| formula | symmetry | system | theory | remark | result |
|---|---|---|---|---|---|
| SrMg2V2O8 | R3m | - | r²SCAN+rVV10 | doubtful: it includes the strain energy of another functional's geometry | E_form -2.77 eV atom⁻¹ |
| BeNa2SiTeSe3 | P1 | - | PET-MAD-S 1.6 (machine-learned potential) | without LO-TO splitting | ω_max(Γ) 498 cm-1 |
| HfZrVSe6 | P3m1 | - | PET-OMat-S (machine-learned potential) | - | mean atomic volume 24.5 Å³/atom |
| Pd12AuGe3 | P4/mmm | - | PET-OMat-S (machine-learned potential) | - | compression modulus 153 GPa |
| Fe6PtPdNi2 | P4mm | - | DFT-PBEsol | - | a-axis lattice constant 2.649 Å; length of lattice vector c 17.08 Å; ρ_calc 10.45 g/cm³; average nearest-neighbor distance 2.495 Å; minimum first-shell distance around Ni 2.442 Å; maximum distance from Ni to its first-shell neighbors 2.649 Å |
| Re3Ir | Pm-3m | - | hybrid DFT (HSE06) | - | calculated band-gap energy 0.00 eV |
| AuAlSnSe4 | C2 | C2 order | DFT (LDA) | - | mean atomic volume 24.9 Å³/atom |
| Mg7MnO8 | P4/mmm | - | OFR2 | - | magnetic moment 0.31 μB/atom |